transition-state theory on HSE06-D3(BJ)//r²SCAN+rVV10 run on methylated amorphous SiO2 (a model of SiOCH), with 2.8 Si-CH3 and 1.4 OH per nm², carrying the product of O-H* + Ru(tmm)(CO)3 → O-Ru(CO)3(tmm·H)*, H2 adsorbed, 1.45 nm² supercell, gas pressure 10 Pa (remark: not checked against measurements; one patch of a glass that a learned potential made; the precursor's own reaction is doubtful; the slab may have a lower form) finished: log10 of the equilibrium fractional coverage by the intact molecule, ignoring reactions (250 °C) = -7.5
transition-state theory on HSE06-D3(BJ)//r²SCAN+rVV10 run on amorphous Al2O3 with 7.2 OH/nm², HfCl4 adsorbed on a full inhibitor layer of bis(dimethylamino)dimethylsilane (bound by SiMe2(NMe2)2 + H* → SiC4H12N* + C2H7N; 1.8 per nm²), 1.11 nm² supercell, gas pressure 10 Pa (remark: not checked against measurements; one patch of a glass that a learned potential made; the slab has a lower form; with estimated vibrations) finished: log10 of the equilibrium fractional coverage by the intact molecule, ignoring reactions (250 °C) = -0.3
transition-state theory on rev-vdW-DF2//r²SCAN+rVV10 run on bare TiN(100), MoO2Br2 adsorbed on a full inhibitor layer of acetic acid (bound by AcOH → C2H3O2* + ½ H2; 5.6 per nm²), 1.78 nm² cell, gas at 10 Pa (remark: not checked against measurements; the adsorbed precursor is ionized, so this holds only at about one per cell; with estimated vibrations) finished: log10 of the equilibrium fractional coverage by the intact molecule, ignoring reactions (400 °C) = -9.1
transition-state theory on rev-vdW-DF2//r²SCAN+rVV10 run on bare W(110), Mo(C6H6)2 adsorbed on a full inhibitor layer of acetic acid (bound by AcOH → C2H3O2* + ½ H2; 7.4 per nm²), 1.48 nm² cell, gas at 10 Pa (remark: not checked against measurements; a structure isn't fully relaxed; with estimated vibrations) finished: log10 of the equilibrium fractional coverage by the intact molecule, ignoring reactions (250 °C) = -9.9